r2SCAN+rVV10 gives Ag4K2S3 (C2/m, no. 12) an elastic shear modulus of 16 GPa and a Young's modulus of 43 GPa. r2SCAN+U predicts that YTi15O24 (P1) has an elastic shear modulus of 68 GPa and a Young's modulus of 181 GPa.